Computed values

According to optB88-vdW//rev-vdW-DF2, the reaction SiH2Cl2* → SiHCl2* + H* on Ni/Si-terminated NiSi(111) precovered with 1.7 CH2CHCH2 per nm² (1.16 nm² cell) (remark: not checked against measurements) has an energy change of the surface reaction, each species adsorbed on its own of -1.27 eV. According to optB88-vdW on rev-vdW-DF2 geometries, an ordered monolayer of the thiol C11H24S (R-SH → RS* + ½ H2, R = undecyl) on bare Ta(110) (3.72 molecules per nm², 2 per cell) (remark: not checked against measurements; noisy by about 0.05 eV) has a work function of the bare surface of 4.99 eV. According to rev-vdW-DF2, the dissociation of adsorbed Al(N(CH3)2) into adsorbed Al and adsorbed N(CH3)2 on the Al-terminated NiAl(100) surface has a d_TS(Al-N), breaking bond of 2.94 Å, a ν_imag of the transition state (magnitude, slab frozen) of 189 cm-1, a q_ads(TS), net Bader charge of -0.73 e and a zero-point energy correction to the forward activation energy of -0.06 eV. According to transition-state theory on RPBE-D3(0) on r2SCAN+rVV10 geometries, one O atom on free-standing monolayer 1H-WSe2 with one Se vacancy in the upper face (remark: not checked against measurements; a lower site may be missing; the highest hop lies on one face, not in the crossing; rough, by a factor of ten or more; no tunnelling) has a log10 k in s⁻¹ for penetration from the landing site, arrival from above, 25 °C of -86.8 and a log10 k in s⁻¹ for penetration from the landing site, arrival from above, 400 °C of -30.8. At the DD-r2SCAN level, a complex of S on the O site and Ta on the Hf site in monoclinic HfO2 (energetically preferred configuration in each charge state) (remark: not checked against measurements) shows a charge-state +1 relaxation volume, Fermi level pinned to the valence band edge of -1.0 Å³, a relaxation volume in charge state +1 with the Fermi level at the conduction band minimum of 0.2 Å³, a dE_f/dε_∥ ((001) biaxial strain, tension positive, charge state +1, E_F = E_VBM) of -200 meV/% and a slope of defect formation energy vs. tensile strain, uniaxial stress along [100], charge +1, Fermi level at the valence band edge of 49 meV/%. According to PBEsol ΔSCF on r2SCAN+rVV10 geometries, a Si atom (in SiH3; bonded to 3 H, and to N of the surface) of the adsorbed product of the step SiH3(NiPr2) → SiH3* + NiPr2* on AlN(10-10) (clean surface) (coverage = 1.08/nm2) (remark: not checked against measurements; the product may have lower forms) has a Si 2p3/2 XPS chemical shift vs. the Si atom bonded to 3 H and N in the free SiH3(NiPr2) molecule of -0.20 eV. At the vdW-DF2 level, HBr adsorbed on the clean Ru(10-10) surface (molecular adsorbate, areal density 1.09 nm⁻²) (remark: the same calculation in r2SCAN+rVV10 missed its lab check; at best metastable, as a reacted form is lower in r2SCAN+rVV10) shows an adsorption energy, defined as E(adsorbate/surface) − E(surface) − E(free adsorbate) of -0.35 eV. According to HSE06 on r2SCAN geometries, an O atom (bonded to 3 In and 1 Ga; 3.41 Å from the defect) at an O vacancy (charge 0; the missing O was bonded to 3 In; nearest metals In at 1.7 Å, In at 2.0 Å, In at 2.2 Å, In at 3.2 Å and In at 3.3 Å) in amorphous In-Ga oxide (In:Ga = 2:1) (remark: such values missed their lab check; a learned potential made the glass) has a ¹⁷O QCC (C_Q) of 2.32 MHz. At the DFT-LDA level, LaLuO3 in its perovskite form (epitaxial (110) film, in-plane biaxial strain of +2%, orthorhombic Pnma, pseudocubic a ≤ b, monodomain, 0 K, strain held fixed) (remark: not checked against measurements) shows an avg. static dielectric constant κ of 29.4, a static dielectric constant ε_s normal to the film plane of 28.3, a static dielectric constant along a of 26.6, a b-axis static dielectric constant of 26.6 and a static ε_r along c of 34.8. According to rev-vdW-DF2, the reaction Cu(hfac)(vtms)* + O* → Cu(vtms)* + CF3C(O)2CHC(CF3)O* on Cu(111) (hfac: hexafluoroacetylacetonate, vtms: vinyltrimethylsilane, SiC5H12) (remark: this method missed its lab check; only an estimate, as no saddle converged) has an activation barrier from reactants adsorbed at infinite separation of 0.78 eV. According to HISS, Au on Si's site next to interstitial O in diamond cubic Si (space group Fd-3m) (net spin 1 μB at charge 0 and 0 μB at charge -1) (remark: such barriers missed their lab check, and real ones can be far lower) has a classical activation energy for electron capture at charge 0, from the CC diagram of 0.38 eV, a Marcus activation energy for electron capture by the defect in charge state 0 of 0.30 eV and a Marcus activation energy for hole capture by the defect in charge state -1 of 0.93 eV. At the optB88-vdW//rev-vdW-DF2 level, N2H4 on Rh(100) (remark: the same calculation in rev-vdW-DF2 missed its lab check on binding energies) shows a free energy of adsorption with harmonic vibrational contributions at 200 °C and 10 Pa of -0.36 eV, a free energy of adsorption with harmonic vibrational contributions at 300 °C and 10 Pa of -0.10 eV and a free energy of adsorption with harmonic vibrational contributions at 400 °C and 10 Pa of 0.15 eV. At the PBEsol ΔSCF on HSE06 geometries level, a Si atom (bonded to 4 O at 1.58 to 1.78 Å; 2.6 Å from the defect's centre; 4.9 Å into the amorphous SiO2 from the interface) at an O vacancy (charge +2; 3.0 Å into the amorphous SiO2 from the interface) in a stack of orthorhombic Hf0.5Zr0.5O2(100) film on an amorphous SiO2 substrate (remark: atoms' shifts narrowly missed their lab check; one small model of the interface; the alloy is an ordered stand-in; the frozen core made Si's shifts 12% too large in test molecules) shows a Si 2p BE shift (reference: mean peak position inside the amorphous SiO2, defect absent) of 1.88 eV, a Si 2p initial-state shift with respect to the average binding energy in the interior of the amorphous SiO2 without the defect of 2.09 eV and a total minus initial-state Si 2p BE shift, both measured from the mean line inside the amorphous SiO2 with the defect absent of -0.21 eV. At the HSE level, a complex of a substitutional Ga dopant and a substitutional N dopant in diamond-cubic Ge (at the measured lattice, charge -1, spin 1/2, about C3v symmetry, nucleus: Ge with 4 Ge at 2.45 to 2.48 Å, 4.21 Å from the atom with the most spin, mean of 6 alike) (remark: the cell is far too small for this state; sensitive to the k-mesh; rough, as it's sensitive to the k-mesh; the isotropic part lacks core polarization) shows an isotropic component of the germanium-73 hyperfine tensor of -20.7 MHz and a ⁷³Ge axial hyperfine parameter b (defined by A∥ = a + 2b) of -0.61 MHz. At the PBEsol on r2SCAN geometries level, interstitial Pd in amorphous Ru70Ta30 (inserted into the largest voids, then relaxed, average over sites) (remark: not checked against measurements; a learned potential made the glass; some hops end in hardly any well) shows an E_sol at the saddle point of the easiest hop, referenced to bulk Pd of 1.94 eV. According to HSE06 on r2SCAN geometries, an O atom (bonded to 2 In and 2 Zn; 2.35 Å from the defect) at interstitial H (charge -1; as H on metal; nearest metals Zn at 1.9 Å, In at 1.9 Å, Zn at 2.1 Å, Zn at 2.2 Å and In at 3.4 Å) in amorphous 2:1:3 indium-gallium-zinc oxide (remark: such values missed their lab check; a learned potential made the glass; usually not the lowest form at this charge; includes a lasting rearrangement of the glass) has a ¹⁷O QCC (C_Q) of -4.46 MHz. At the HISS level, threefold-coordinated Si (three Si neighbours) with added SH, close to the interface of HfSiO4 on Si(001) (depth 0.6 Å in the Si, lower (001) face against HfSiO4, interface 2) (remark: one site in one model; the site was built around H, so may be tight; a lower structure may be missing; its depth differs with its charge; not checked against measurements) shows a SH binding energy (positive = bound) vs. the free radical, charge state 0 before and after of 2.95 eV, an energy released on binding a free SH radical, E_F at the VBM of Si of 2.75 eV, a binding energy relative to an isolated SH radical (positive if bound), E_F at the middle of the Si gap of 2.95 eV and a binding energy (positive if bound) relative to a free SH radical, Fermi level at the CBM of Si of 2.75 eV. At the r2SCAN+rVV10 level, a surface O atom (bonded to H and Ti, and to Al of the adsorbate; donating an H bond to O; 0.1 Å below the adsorbate-free surface's top heavy atom) beside the adsorbed product of the step O-H* + AlMe2(OiPr) → O-AlMe(OiPr)* + CH4 on TiO2(001) (anatase, hydroxylated, terminal OH at 4.7 nm⁻²) (coverage = 0.78/nm2) (remark: the real surface's full reconstruction is left out; the product may have lower forms) shows an O-H bond distance of 1.00 Å, an O-Ti bond distance of 1.93 Å, a d(O–Al_ads) of 1.83 Å and a H···O distance as donor D in D–H···O of 1.75 Å. At the ωB97M-V//r2SCAN+rVV10 level, CH4 adsorbed on zb-ZnS(110) with one H2S per top-layer Zn, 1/3 dissociated into SH and H (molecular adsorbate, areal density 0.82 nm⁻²) (remark: not checked against measurements) shows an adsorption energy, defined as E(adsorbate/surface) − E(surface) − E(free adsorbate) of -0.20 eV. According to HSE, As on N's site next to interstitial F in wurtzite GaN (space group P63mc) (charge 0, spin 1/2, about Cs symmetry, nucleus: Ga with 3 N at 1.93 to 1.94 Å and 1 As at 2.30 Å, 2.3 Å from the atom with the most spin, mean of 2 alike) (remark: this charge is never the stable one; the isotropic part lacks core polarization) has a ⁶⁹Ga isotropic hyperfine coupling of -15.3 MHz and a dipolar hyperfine coupling T(⁶⁹Ga) (A∥ = A_iso + 2T) of 2.28 MHz. According to harmonic transition-state theory on optB88-vdW//rev-vdW-DF2, the reaction H2* + F* → HF* + H* on Ru/Si-terminated CsCl-type RuSi(110) precovered with 15.4 F per nm² (0.97 nm² of surface per periodic cell) (remark: the same calculation in rev-vdW-DF2 missed its lab check on clean surfaces' barriers; the surface itself rearranges; the layer rearranges into a lower form than its reference; an adsorbed state may be short-lived; the layer has a lower arrangement that the search missed; the search may have missed a lower arrangement of the layer; may include a further rebuilding of the surface; the layer is metastable) has a log10 of the forward reaction rate per site in s⁻¹ at unit coverages and 200 °C of 10.5, a log10 of the forward reaction rate per site in s⁻¹ at unit coverages and 300 °C of 10.9, a log10 of the forward reaction rate per site in s⁻¹ at unit coverages and 400 °C of 11.2 and a log10 of the reverse rate coefficient in s⁻¹ per surface site at 300 °C, for unit coverages of the reacting species of 3.3. At the RPBE//rev-vdW-DF2 level, CH3O on the (110) surface of molybdenum precovered with 4.5 N(CH3)2 species per nm² (1.12 nm² of surface per periodic cell) (remark: the same calculation in rev-vdW-DF2 missed its lab check on clean surfaces; the layer rearranges into a higher form than its reference, and a lower one may exist) shows a formation energy (gas-phase references: CH4, H2O, H2) of 1.13 eV and a ΔE_ads relative to the clean surface (positive = weaker adsorption) of 0.83 eV. At the rev-vdW-DF2 level, the transition state of fluorine in-diffusion at the scandium-terminated ScSi(010) surface (axes c < a < b, 1.7 F atoms/nm², between its most stable site up to 2.15 Å deep and that 2.15 to 4.3 Å deep) shows a F z-coordinate relative to the top atoms of the clean slab (positive towards vacuum) of -2.52 Å, a shortest F–Si distance of 1.98 Å, a shortest F–Sc distance of 2.12 Å and a F Bader charge of -0.95 e. According to r2SCAN+rVV10, the ligand transfer F* + BF2Cl → Cl* + BF3, which hands Cl to a top Si atom (originally bonded to 3 O and 1 F) on α-cristobalite SiO2(101) with 4.9 F per nm² (1.63 nm² cell) has a Bader charge of the reacting Si atom in the activated complex of 3.31 e, a Bader charge of the reacting F atom in the activated complex of -0.88 e, a Bader charge of the reacting B atom in the activated complex of 2.44 e and a Bader charge of the reacting Cl atom in the activated complex of -0.69 e. According to LAK ΔSCF on r2SCAN geometries, the nearest metal to an H on metal at an O vacancy holding one H (charge -1; with two electrons trapped on metals) in amorphous Ga-Zn-O with Ga:Zn = 1:5 (remark: not checked against measurements; a learned potential made the glass; some sites may ionize in a larger cell; most sites are probably less stable than at charge +1) has a 1-standard-deviation spread of the Ga 2p XPS chemical shift over the 4 sites at which that atom is gallium of 0.36 eV. According to HSE, C on O's site in hexagonal La2O3 (space group P-3m1) (charge 0, spin 1, on the O site with 6 La at a mean 2.73 Å, about C2h symmetry, nucleus: O with 4 La at 2.37 to 2.43 Å, 3.14 Å from the atom with the most spin, mean of 4 alike) has a smallest-magnitude principal value of the ¹⁷O hyperfine tensor of -0.41 MHz, a principal component of A(¹⁷O) with the second-largest magnitude of -0.84 MHz, a ¹⁷O principal hyperfine coupling constant (largest in magnitude) of -5.23 MHz and an A_iso^core(¹⁷O) of 1.23 MHz. According to HISS, W on Ga's site with added H near the interface of amorphous Al2O3 on β-Ga2O3(-201) (0.3 Å from interface 1 on the β-Ga2O3 side) (remark: one site in one model; the passivant doesn't stay bonded at the defect; not checked against measurements) has an ε(+4/+3) above the β-Ga2O3 valence band maximum of 3.19 eV and an ε(+3/+1) above the β-Ga2O3 valence band maximum of 4.11 eV. According to LAK on r2SCAN geometries, an In atom (neighbours O at 2.14, 2.15, 2.18, 2.23, 2.23 and 2.37 Å; nearest metal Zn at 3.02 Å; 4.8 Å from the defect) at an O vacancy with one H 2.8 Å away (charge 0; as H on metal; the missing O was bonded to 2 In and 1 Ga; the metals nearest to the vacant site are Ga at 1.8 Å, Ga at 2.3 Å, In at 2.4 Å, Zn at 2.5 Å and In at 2.9 Å) in amorphous 4:2:3 indium-gallium-zinc oxide (remark: not checked against measurements; a learned potential made the glass; it may ionize in a larger cell; the isotropic part lacks core polarization; this form is never the stable one in HSE06) has a Fermi contact term for ¹¹⁵In of 88.0 MHz, a smallest-magnitude principal value of the ¹¹⁵In hyperfine tensor of 85.0 MHz, a principal value of A(¹¹⁵In) with the second-largest magnitude of 86.0 MHz and a principal hyperfine parameter A_ii of ¹¹⁵In (largest in magnitude) of 93.0 MHz. According to r2SCAN ΔSCF, a Zn atom (neighbours O at 1.92, 1.96, 1.98 and 2.04 Å; nearest metal Ga at 3.25 Å; 3.1 Å from the defect) at interstitial H (charge +1; as a hydroxyl; nearest metals Zn at 2.4 Å, In at 2.7 Å, In at 2.7 Å, In at 2.8 Å and Zn at 2.9 Å) in amorphous 2:1:2 indium-gallium-zinc oxide (remark: not checked against measurements; a learned potential made the glass; without the cell's charged background, about 0.2 eV higher per unit of positive charge) has a ΔE_B(Zn 2p) with respect to the pristine-film Zn average of -0.70 eV. At the HSE level, a C vacancy near the interface of SiO2 on 4H-SiC(1-100) (5.6 Å into the 4H-SiC from interface 2, at a site bonded to 4 Si) (remark: one site in one model; this method missed its lab check) shows a disproportionation energy U_eff for 2 D^q → D^(q+1) + D^(q−1), q = +1 of 0.13 eV, a disproportionation energy U_eff for 2 D^q → D^(q+1) + D^(q−1), q = 0 of 0.96 eV and a disproportionation energy U_eff for 2 D^q → D^(q+1) + D^(q−1), q = -1 of 0.12 eV. According to r2SCAN+rVV10, polar orthorhombic (Pca21) Hf0.5Zr0.5O2 with Gd on 6.25% of the cation sites, Si on 3.12% of the cation sites and compensating vacancies on 1.56% of the O sites (stress-free, one quasi-random Zr15Hf14Gd2SiO63 cell, single domain, axis 1 the long one and 3 along the polarization as counted from fluorite) (remark: not checked against measurements) has a stiffness matrix element C11 of 340 GPa, a stiffness matrix element C22 of 377 GPa, a stiffness matrix element C33 of 378 GPa, a stiffness matrix element C23 of 129 GPa, a stiffness matrix element C13 of 117 GPa and a stiffness matrix element C12 of 137 GPa. At the G0W0@ωB97X-D3(BJ)//ωB97X-D3(BJ) level, gaseous GeH2(NH2)2 (name: diaminogermane) (remark: not checked against measurements) shows an ionisation energy of occupied level 7, counted from the highest, degenerate levels grouped of 26.3 eV and an ionisation energy of occupied level 8, counted from the highest, degenerate levels grouped of 26.8 eV.